First-principles data

monoclinic Rb₂Si₃Te₅ (space group C2/m, no. 12) by r²SCAN => polycrystalline shear modulus in the Voigt-Reuss-Hill approximation 7.23 GPa, E_Hill 19.39 GPa, Hill-averaged Poisson ratio 0.341, speed of sound (longitudinal, polycrystalline) 2.666 km s⁻¹, shear sound speed (polycrystalline) 1.310 km s⁻¹, θ_D from the mean sound velocity 133.6 K
Cd6S5Te (space group R3) by r²SCAN => m_e* 0.14 m_e
hexagonal LuPo (space group P6₃/mmc, no. 194) by TM => ΔE_f -0.7 eV per atom
SnGa4O7 (space group Pc) by r²SCAN => m_e* 0.67 m_e
tetragonal PbIn₂ZnAs₄ (space group I4̄2m, no. 121) by LDA => theoretical bandgap energy 0.0 eV
cubic NbAlBa₂O₆ (space group Fm3̄m, no. 225) by vdW-DF2 => Hill-averaged Poisson ratio 0.259, speed of sound (longitudinal, polycrystalline) 6.605 km s⁻¹, shear sound speed (polycrystalline) 3.768 km s⁻¹, θ_D from the mean sound velocity 522.8 K
Mg2SnZnO4 (space group P2/m), at 16 GPa by M06-SX => theoretical bandgap energy 0.8 eV
monoclinic PbBa₄SeI₂ (space group P2/m, no. 10), -3% biaxial strain in the (001) plane by PBEsol => theoretical bandgap energy 0.0 eV
orthorhombic AgH₂OCl (space group Pmma, no. 51), -2% biaxial strain in the (001) plane by LDA => m_e* 0.35 m_e
monoclinic Zn₃SeTe₂ (space group Cc, no. 9) by HSE06 => theoretical bandgap energy 2.2 eV
NaNbWO6 (space group P-421m), +1% biaxial strain in the (001) plane by PBEsol => harmonic mean of the directional hole effective masses 4.334 m_e, elastic strain energy 1.954 meV per atom, mean in-plane normal stress in the tension-positive convention 2.708 GPa
rhombohedral SnNiCl₆ (space group R3̄, no. 148) by PBEsol => ΔE_f -0.8 eV per atom
rhombohedral VO (space group R3̄m, no. 166), started as R-3m by WC => density of states N(E) averaged over approximately E_F ± 0.4 eV 0.682 states/eV per atom
rhombohedral In₇PAs₄Sb₂ (space group R3m, no. 160) by LDA (remark: doubtful: it includes the strain energy of another functional's geometry) => ΔE_f -0.2 eV per atom
Rb2CdPbTe4 (space group I-42m) by PET-OMAD-S (machine-learned potential) => ΔE_f -0.5 eV per atom
tetragonal CdSn₂S₃ (space group I4/mmm, no. 139), I4mm order by OFR2 (remark: doubtful: it includes the strain energy of another functional's geometry) => relative energy vs. I4/mmm ordering 0.109 meV per atom